DFT results

InGaZnO4 (amorphous), O atom (bonded to 1 In, 1 Ga and 1 Zn; 3.03 Å from the defect) at an O vacancy holding two H (charge 0; as two H on metals; the missing O was bonded to 2 Ga and 1 Zn; nearest metals Ga at 1.7 Å, Ga at 1.9 Å, Zn at 2.0 Å, Zn at 3.8 Å and In at 3.9 Å) by HSE06 on r2SCAN geometries (remark: such values missed their lab check; a learned potential made the glass) -> quadrupole coupling C_Q of ¹⁷O 4.88 MHz